rhombohedral Ba2LaTaO6 (R-3), -3% (0001) biaxial strain, out-of-plane dimension fixed by r2SCAN => minimum optical phonon frequency ω_min at the Γ point (imaginary modes negative) -62.67 cm⁻¹, relative permittivity εr (electronic contribution, averaged over directions) 4.357, mean long-wavelength refractive index 2.087, birefringence (ne − no) -0.027
trigonal ZnNbF6 (P312) by LDA => bulk modulus B 64 GPa
trigonal ordered SnS1.5Te0.5 (P-3m1), biaxial ε∥ = +0.5%, (0001) plane by HSE06+D3(BJ) => computed smallest valence-to-conduction band gap at the same k-point 1.274 eV, strain energy per atom 0.528 meV atom⁻¹, mean in-plane stress (negative in compression) 0.696 GPa
orthorhombic ordered Hf0.5Zr0.5GeO4 (Cmmm) by r2SCAN+SOC => hole effective mass mh* harmonically averaged over directions 1.722 mₑ
orthorhombic Mg3Se2Te (Imm2) by AM05 => volume 28.7 Å³/atom
trigonal HfZrPtS6 (P3m1), +2.25% (0001) biaxial strain, out-of-plane dimension fixed by r2SCAN+D3(BJ) => strain energy per atom 12.91 meV atom⁻¹, mean in-plane stress (negative in compression) 4.151 GPa
rhombohedral MgY2HfO6 (R-3) by MACE-MPA-0 (machine-learned potential) => C44 44.92 GPa, polycrystalline Poisson's ratio ν (Hill average) 0.240, aggregate compressional wave velocity VP 5.488 km s⁻¹, shear sound speed (polycrystalline) 3.208 km s⁻¹, Debye temperature (elastic) 451.5 K
cubic CuGaC4N4 (P-43m), ε_[111] = +1.5%, uniaxial by PBEsol => computed bandgap 3.21 eV
orthorhombic arsenic(III) fluoride (AsF3) (Pna21), at 1.5 GPa by rVV10 => volume 14.1 Å³/atom
rock-salt magnesium selenide (Fm-3m) by PBEsol => computed bandgap 1.78 eV [observed: MgSe (zinc blende, F-43m): band gap = 4.05 eV (300 K)]
K4ZnSb2 (R-3m), -1% biaxial strain in the (10-10) plane by PET-OMAD-S+D3(BJ) (machine-learned potential) (remark: without LO-TO splitting) => highest-frequency Γ mode without LO–TO splitting 300 cm⁻¹
Ta4Nb3 (P6/mmm), -2.4% biaxial strain in the (0001) plane by r2SCAN => volume 17.9 Å³/atom
tetragonal LaCr2SiGeC (P4mm) by PBEsol => net magnetic moment μ 0.09 μB/atom
Y2Ge2O7 (C2/m), -1% biaxial strain in the (001) plane by r2SCAN => computed smallest valence-to-conduction band gap at the same k-point 4.831 eV
tetragonal CaFeMnP2 (I-4m2) by HSE06 => computed bandgap 0.00 eV
tetragonal Ti3WRu2 (P4/mmm) by PBEsol => E_form -0.49 eV/atom